Calculated properties

magnesium diffusion along the CSL heterointerface of Ru(0001) and Ti-terminated TiN(111), domain-matched at 16:13 surface unit cells, 13.9° twist, TiN carrying strains of 0.3% and 0.3% by RPBE (remark: the same calculation in r2SCAN missed its lab check; an idealized interface) -> E_m(Mg_Ru–V_Ru) along [2-1-10] 2.19 eV, E_m(Mg_Ru–V_Ru) along [01-10] 2.19 eV